Density: theory against experiment

CuP2 (P21/c): calculated: PBEsol 4.444 g/cm³; r2SCAN 4.35 g/cm³; PBE 4.259 g/cm³ | measured: 4.2 g/cm³ (CuP2 type, 298 K)
TaS2 (P63/mmc): calculated: r2SCAN 6.61 g/cm³; LDA 7.61 g/cm³; PBE 6.01 g/cm³ | measured: 6.93 g/cm³ (2s, x-ray); 6.86 g/cm³ (hexagonal)
pyrope (Mg3Al2Si3O12): calculated: r2SCAN 3.57 g/cm³ | measured: 3.51 g/cm³ (pyrope, specific gravity of mineral); 3.6 g/cm³ (pyrope, printed as specific gravity)
antifluorite Ag2Te: calculated: PBE 7.46 g/cm³; r2SCAN 7.6 g/cm³; LDA 8.281 g/cm³ | measured: 8 g/cm³ (β, cubic, X-ray); 7.98 g/cm³ (isometric high-temperature form, face-centered, above 149.5 C, X-ray cell)